formula  system  theory  remark  result
amorphous InGaZnO4 (bare surface)  etch step *ZnBr + HBr(g) → *ZnBr-Br + H (on 1 O) (HBr splitting its H-Br bond; once the site has reacted with 1 HBr), at a site with one Zn that starts bonded to O at 1.95, O at 2.03, O at 2.04 and Br at 2.41 Å, 1.16 nm² cell  HSE06-D3(BJ)//r²SCAN+rVV10  one patch of a glass that a learned potential made  calculated initial thin-slab band gap including surface states 2.84 eV; vacuum-aligned HOMO level of the starting slab -7.98 eV; energy of the lowest unoccupied state of the initial slab, referenced to vacuum -5.14 eV; calculated transition-state bandgap of the thin slab with surface states 2.39 eV; calculated thin-slab energy gap with the products still on the surface, taking surface states into account 2.61 eV
a-Si3N4 (NH2 areal density = 4.3 nm⁻², NH areal density = 4.3 nm⁻²)  etch step (*N)2SiF2 + H2O(g) → (*N)SiF2(OH) + *NH (H2O breaking the Si-N back bond; once the site has reacted with 1 HF; the site also has a dative bond to *NH), at the Si that starts bonded to F at 1.64, F at 1.68, N at 1.86, N at 1.96 and N at 1.97 Å, whose 1.96 Å bond breaks, 1.16 nm² cell  HSE06-D3(BJ)//r²SCAN+rVV10  one patch of a glass that a learned potential made; one site of one small amorphous model; the saddle covers only a later part of the step; the surface is metastable, as it has a lower form  calculated transition-state bandgap of the thin slab with surface states 4.22 eV
Si0.5Ge0.5(100)-(2×1):F (one F per dimer atom)  etch step (*Ge)(*GeF)(*Si)SiF + HF(g) → (*Ge)(*GeF)SiF2 + *SiH (HF breaking the Si-Si back bond), reactant geometry at Si: r(Si–F) = 1.59, r(Si–Si) = 2.35, r(Si–Ge) = 2.39 and 2.47 Å, scissile bond 2.35 Å, A_cell = 1.22 nm²  HSE06-D3(BJ)//r²SCAN+rVV10  its k-points omit Γ, so the gap may be too wide; one random arrangement of the alloy  calculated initial thin-slab band gap including surface states 1.82 eV; vacuum-aligned HOMO level of the starting slab -7.38 eV; energy of the lowest unoccupied state of the initial slab, referenced to vacuum -5.55 eV; calculated transition-state bandgap of the thin slab with surface states 1.79 eV; calculated thin-slab energy gap with the products still on the surface, taking surface states into account 1.98 eV
SiO2(101) (α-cristobalite, 4.9 F/nm²)  etch step (*O)SiF3 + COF2(g) → *OCOF + SiF4(g) (COF2 breaking the last Si-O back bond; once the site has reacted with 2 HF), simulation box with 1.63 nm² in-plane area  HSE06-D3(BJ)//r²SCAN+rVV10  -  calculated initial thin-slab band gap including surface states 8.10 eV; vacuum-aligned HOMO level of the starting slab -10.12 eV; energy of the lowest unoccupied state of the initial slab, referenced to vacuum -2.02 eV; calculated band gap Eg of the thin slab after reaction (surface states included, any gas-phase product removed) 7.64 eV; position of the slab's highest occupied electronic level after the step and loss of any gaseous product (vacuum level set to zero) -9.88 eV; position of the slab's lowest empty electronic level after the step and loss of any gaseous product (vacuum level set to zero) -2.24 eV
F-Ge(100) surface (2×1, 1 F on each dimer atom)  etch step (*Ge)GeF3 + HF(g) → *GeH + GeF4(g) (HF breaking the last Ge-Ge back bond; once the site has reacted with 2 F2), simulation box with 1.28 nm² in-plane area  HSE06-D3(BJ)//r²SCAN+rVV10  its k-points omit Γ, so the gap may be too wide  calculated initial thin-slab band gap including surface states 1.83 eV; vacuum-aligned HOMO level of the starting slab -7.80 eV; energy of the lowest unoccupied state of the initial slab, referenced to vacuum -5.98 eV; calculated transition-state bandgap of the thin slab with surface states 1.83 eV
H-terminated Si(110) (one H per surface Si atom)  etch step (*Si)(*SiH)SiF2 + HF(g) + H2O(g) → (*SiH)SiF3 + *SiH + H2O(g) (HF breaking the Si-Si back bond, with H2O as the proton's relay; once the site has reacted with 1 HF), simulation box with 1.25 nm² in-plane area  HSE06-D3(BJ)//r²SCAN+rVV10  its k-points omit Γ, so the gap may be too wide  calculated initial thin-slab band gap including surface states 2.49 eV; vacuum-aligned HOMO level of the starting slab -5.75 eV; energy of the lowest unoccupied state of the initial slab, referenced to vacuum -3.26 eV; calculated band gap Eg of the thin slab after reaction (surface states included, any gas-phase product removed) 2.55 eV; position of the slab's highest occupied electronic level after the step and loss of any gaseous product (vacuum level set to zero) -6.03 eV; position of the slab's lowest empty electronic level after the step and loss of any gaseous product (vacuum level set to zero) -3.48 eV
H-covered 4H-SiC(000-1)  neutral Ga atom on Si's site, 0.98 nm² cell  HSE06-D3(BJ)//r²SCAN+rVV10  a state is metallic, and so sensitive to the k-mesh; its electronic state is in doubt; its k-points omit Γ, so the gap may be too wide  calculated gap of the thin slab with its surface states (with Ga in the second atomic layer) 0.12 eV; highest occupied level of the slab (with Ga in the second atomic layer, relative to vacuum) -4.65 eV; lowest unoccupied level of the slab (with Ga in the second atomic layer, relative to vacuum) -4.54 eV; calculated gap of the thin slab with its surface states (with Ga in the fourth atomic layer) 0.12 eV; highest occupied level of the slab (with Ga in the fourth atomic layer, relative to vacuum) -4.50 eV; lowest unoccupied level of the slab (with Ga in the fourth atomic layer, relative to vacuum) -4.38 eV
bare Cu2O(111)  etch step HBr(g) → Br (on 1 Cu) + H (on 1 O) (HBr splitting its H-Br bond, starting over Cu and O), 1.24 nm² cell  HSE06-D3(BJ)//r²SCAN+rVV10  the surface is metastable, as it has a lower form  calculated initial thin-slab band gap including surface states 2.05 eV; vacuum-aligned HOMO level of the starting slab -5.84 eV; energy of the lowest unoccupied state of the initial slab, referenced to vacuum -3.79 eV; calculated thin-slab energy gap with the products still on the surface, taking surface states into account 1.94 eV